According to r²SCAN, Al3Ti12Ge (Pmmm) has an E_form of -0.28 eV atom⁻¹.
At the r²SCAN level, La2ScCo9 (R-3m) shows an E_form of 0.02 eV atom⁻¹.
At the r²SCAN level, Pd5TiSc4 (P4/mmm) shows an E_form of -0.81 eV atom⁻¹.
At the r²SCAN level, Nb4GeB2As (P-6m2) shows an E_form of -0.69 eV atom⁻¹.
At the r²SCAN level, Pd2TiMg (Fm-3m) shows an E_form of -0.61 eV atom⁻¹.
At the r²SCAN level, GaOsSc2 (P4/mmm) shows an E_form of -0.64 eV atom⁻¹.
According to r²SCAN, CrGaAl (P42/mmc) has an E_form of -0.06 eV atom⁻¹.
According to r²SCAN, Ag2Sc2Y (Cmcm) has an E_form of -0.20 eV atom⁻¹.